Compound, Symmetry, Theory, Result
Hf7SiO16, P-1, r²SCAN, m*_h (19° off [110]) 1.8 m_0; m*_h (14° off [011]) 13 m_0; m*_h (11° off [1−11]) 21 m_0
Sc3SBr4Cl3, P3m1, r²SCAN+rVV10, "electron density-of-states effective mass 6.0 m_0; effective DOS N_c (T = 300 K) 3.7e+20 cm⁻³; energy difference between the first and second conduction bands 0.00 eV; valence-band hole effective mass 3.3 m_0; m*_DOS,h 5.5 m_0; effective density of states at the valence band edge at 300 K 3.2e+20 cm⁻³"
Sc5HfSb6, C2/m, r²SCAN+rVV10, bulk modulus B 78 GPa
AgGaAl, C2/m, r²SCAN, formation energy per atom 0.04 eV/atom
Y5Al, C2/m, r²SCAN, modulus of elasticity in shear 28.1 GPa; elastic modulus 69.8 GPa; negative ratio of transverse to axial strain 0.24; theoretical density 4.30 g/cm3; bulk modulus of elasticity 44.4 GPa; A^U 1.0
Sr2InRhO6, P21/c, r²SCAN, splitting between the top valence band and the next same-spin band 0.00 eV
C16H17AlBrNS, P-1, r²SCAN+rVV10, effective mass of electrons at an angle of 8° to [011] 2.6 m_0; effective mass of electrons at an angle of 11° to [01−1] 5.8 m_0
KCeCr2O8, P-3m1, r²SCAN+U, mean Bader effective charge Q_B of K 0.90 e; mean Bader effective charge Q_B of Ce 2.28 e; mean Bader effective charge Q_B of Cr 2.22 e; mean Bader effective charge Q_B of O -0.95 e
PdCu3Zn, C2/m, r²SCAN, Zn quadrupolar coupling constant C_Q (absolute value) 8.65 MHz; frequency of the uppermost Zn NQR line 2.59 MHz
LiTlCe2S4, Cmcm, r²SCAN+rVV10, electron mass parallel to the a-axis 0.70 m_0; effective electron mass in the b direction 1.2 m_0; electron effective mass m_e* along the c direction 36 m_0
Ba4HgI5, Immm, r²SCAN+rVV10 shifted to the HSE06 gap, refractive index n (λ → ∞) 2.51; high-frequency dielectric constant ε_∞ 6.32; n(589 nm) 2.00; birefringence in the long-wavelength limit 0.165; birefringence (λ = 589 nm) 0.935; absorption threshold for vertical transitions at α = 1 μm⁻¹ 0.71 eV
Sr2InReO6, P21/c, r²SCAN, average spin moment m_s per Re site including the moments it induces 2 μB